Computed values

- AgCu$_5$Sn$_2$ (Pm), uniaxial strain ∥ [001]: +2.4%: r2SCAN+rVV10 average DOS within approximately ±0.2 eV of the Fermi level 0.235 states/eV per atom
- WPt (Pmma), -1% biaxial strain in the (100) plane: DFT-PBE average DOS within approximately ±0.2 eV of the Fermi level 0.669 states/eV per atom, avg. Fermi velocity v$_F$ 3.942 10⁵ m/s, total energy per atom referenced to zero strain 6.155 meV per atom, direction-averaged in-plane stress σ$_{ip}$ (positive for tension) -6.420 GPa
- L1₁-ordered PtCu: DFT-PBE (remark: doubtful) average DOS within approximately ±0.2 eV of the Fermi level 0.413 states/eV per atom
- CsRb (P4/mmm), under biaxial strain of -1.2% in the (001) plane: AM05 average DOS within approximately ±0.2 eV of the Fermi level 1.024 states/eV per atom, avg. Fermi velocity v$_F$ 4.725 10⁵ m/s
- 2H-niobium(IV) selenide, under biaxial strain of +1% in the (0001) plane, other dimensions fixed: r2SCAN+D3(BJ) average DOS within approximately ±0.2 eV of the Fermi level 0.909 states/eV per atom, total energy per atom referenced to zero strain 2.582 meV per atom, direction-averaged in-plane stress σ$_{ip}$ (positive for tension) 2.004 GPa
- Ni3Ag2CuSn2 (Pmm2): AM05 average DOS within approximately ±0.2 eV of the Fermi level 0.526 states/eV per atom
- Au$_2$NiAg (F$\bar{4}$3m): DFT-PBE (remark: doubtful) average DOS within approximately ±0.2 eV of the Fermi level 0.526 states/eV per atom
- AlGaSe$_2$Te (R3m): r2SCAN+rVV10 average DOS within approximately ±0.2 eV of the Fermi level 0.226 states/eV per atom
- MoReS$_4$, two-dimensional (2D) nanosheet: DFT-PBEsol average DOS within approximately ±0.2 eV of the Fermi level 0.490 states/eV per atom
- TiPdNi$_2$Si$_4$ (Pm), under biaxial strain of -3% in the (001) plane: DFT-r2SCAN average DOS within approximately ±0.2 eV of the Fermi level 0.484 states/eV per atom
- ScP2S4I (P4/mmm), at 4.5 GPa: DFT-r2SCAN average DOS within approximately ±0.2 eV of the Fermi level 0.243 states/eV per atom
- AgCuNiSn (F$\bar{4}$3m), under biaxial strain of +1.5% in the (001) plane: DFT (LDA) average DOS within approximately ±0.2 eV of the Fermi level 0.421 states/eV per atom, avg. Fermi velocity v$_F$ 7.932 10⁵ m/s